According to GGA-PBE, LaYTa₂O₈ (space group P2, #3) has a formation energy from the elements of -3.28 eV atom⁻¹.